{"compound": "Ag atom occupying an Ta site in amorphous Ru37Ta37N26", "system": "mean over sites", "method": "r2SCAN meta-GGA", "remark": "not checked against measurements; a learned potential made the glass; only 2 sites gave a value; sites were chosen for an easy hop of the host's atom", "activation barrier for a jump into an adjacent vacant Ta site [eV]": 0.32}
{"compound": "wz-Al0.75Sc0.25N with Si and compensating vacancies on 6.25% and 2.08% of the cation lattice sites, respectively", "system": "(0001) film at -2% biaxial strain, one quasi-random Al32Sc12Si3N48 cell", "method": "r2SCAN meta-GGA", "remark": "the same calculation in r2SCAN+rVV10 missed its lab check", "kt² [%]": 8.0}
{"compound": "β-phase Si3N4 (0001) surface with areal densities of 6.0 NH2/nm² and 6.0 NH/nm²", "system": "band of the scissor of NH2 bonded to Hf and Si (3 modes per cell) at the reacting site before the step N-HfCl3* + NH3 → N-HfCl2(NH2)* + HCl (earlier: HfCl4 binds at N-H and loses Cl as HCl), 1.5 nm² cell", "method": "r2SCAN+rVV10", "remark": "not checked against measurements", "infrared band strength per cell for out-of-plane polarisation [km/mol]": 30}
{"compound": "wurtzite AlN", "space_group": "P63mc", "system": "Al on N's site, charge +1, spin 3/2, about C3v symmetry, nucleus: N with 4 Al at 1.86 to 1.91 Å, 3.19 Å from the atom with the most spin, mean of 6 alike", "method": "HSE06 hybrid DFT", "isotropic hyperfine parameter A_iso of ¹⁴N [MHz]": 5.28, "¹⁴N dipolar HFCC A_dip (A∥ = A_iso + 2A_dip) [MHz]": 1.05, "site spin magnetisation (Voronoi-cell integration) [electrons]": 0.061, "atomic s spin population ρ_s (PAW sphere) [electrons]": 0.006, "p-orbital spin population in the atom's PAW sphere [electrons]": 0.037}
{"compound": "SiH2Cl2 + CH3OH → SiH2ClOCH3 + HCl (gas-phase protonolysis)", "method": "PW6B95-D3(BJ)//ωB97X-D3(BJ)", "remark": "the same calculation in ωB97M-V missed its lab check on activation energies; part of the path wasn't followed, so the barrier may be higher", "activation enthalpy at 298 K relative to the separated reactants on the singlet surface [kJ mol⁻¹]": 36.8}
{"compound": "InGaZnO4 quenched into the amorphous state at 3 K ps⁻¹", "system": "O atom (bonded to 2 In and 1 Zn at 2.06 to 2.11 Å), defect-free, quenched sample 1", "method": "r2SCAN meta-GGA", "remark": "such values missed their lab check; a learned potential made the glass", "¹⁷O C_Q [MHz]": 5.76, "η (EFG)": 0.60}
{"compound": "Ir", "space_group": "Fm-3m", "system": "substrate-free layer, 1.16 nm thick, parallel to the (100) plane, 6 atomic layers, with 6.7 Cl atoms/nm² adsorbed in an ordered layer on the top face", "method": "PBEsol + non-self-consistent spin-orbit coupling on rescaled r2SCAN geometries", "density of states at the Fermi energy per conductor atom [states/(eV atom)]": 0.932}
{"compound": "electron-impact fragmentation of SiFI3 gas into the cation SiFI2⁺ and the atomic anion I⁻", "method": "CCSD(T)//ωB97X-D3(BJ)", "remark": "not checked against measurements", "reaction threshold energy from thermochemistry at 0 K [eV]": 7.51}
{"compound": "CH3CH(CH3)OH on ethylbenzene-modified Ru(0001) (1.3 ethylbenzene molecules nm⁻²)", "system": "1.59 nm² cell, PhEt: ethylbenzene", "method": "RPBE//rev-vdW-DF2", "remark": "the same calculation in rev-vdW-DF2 missed its lab check on clean surfaces", "E_ad (negative = bound) [eV]": 0.18}
{"compound": "Si(111), with one H on each top Si atom", "system": "etch step (*Si)3SiH + I(g) → (*Si)3Si• + HI(g) (I• taking H), 1.15 nm² cell", "method": "HSE06-D3(BJ)//r2SCAN+rVV10 with a CCSD(T) cluster correction", "remark": "not checked against measurements; the product is barely a minimum; without the halogen atom's spin-orbit coupling", "relative energy of the adsorbed product state (separated reactants = 0) [eV]": -0.05}
{"compound": "amorphous SiO2 with one OH group to six Si (modelled as Si36O75H6)", "system": "reaction Si-O + H2 → Si-H + H-O of one molecule with one Si-O bond, at one 1.61 Å bond picked as typical, with the attacked Si bonded to 4 O, and the leaving O to 2 Si at an angle of 157° to the bond, with the molecule beside it, before it reacts", "method": "r2SCAN+rVV10", "remark": "the glass is a bond-switching model", "attacked-Si Bader charge [e]": 3.28, "atoms-in-molecules (AIM) net charge of the leaving oxygen [e]": -1.64, "Bader charge of the molecule's attacking hydrogen [e]": -0.04, "Bader charge on the transferred H atom [e]": 0.05}
{"compound": "Co", "space_group": "Fm-3m", "system": "bound vacancy–nitrogen pair, ferromagnetic, N next to 5 Co", "method": "RPBE", "N LVM energy (lowest of 3 modes, fixed host) [meV]": 54, "N vibrational energy ħω (middle of three modes, frozen host lattice) [meV]": 70, "ħω_max of the three N modes (fixed host) [meV]": 70}